Calculated properties

[PBE+D3(BJ)] ZrSSe [P-6m2, hexagonal]: density of states within about 0.4 eV of the Fermi level = 0.294 states/eV per atom
[r²SCAN] ordered Ni2Ge0.5Si0.5 [Pmn21, orthorhombic]: density of states within about 0.4 eV of the Fermi level = 0.407 states/eV per atom
[rSCAN] cubic Laves phase CeAl2: density of states within about 0.4 eV of the Fermi level = 1.718 states/eV per atom, spin polarisation near the Fermi level = 60.47 %, largest spin moment on one atom = 0.691 μB [experiment: ordered moment 0.89 μB (for Ce, maximum value in modulated-moment structure)]
[PBE] ruthenium iridium oxide (Ru3IrO8) [Cmmm, orthorhombic], Cr_Ru defect (site 2 of 2), 1 in 6: density of states within about 0.4 eV of the Fermi level = 0.564 states/eV per atom, spin polarisation near the Fermi level = 3.54 %, net spin moment of the cell = 1.39 μB, largest spin moment on one atom = 2.139 μB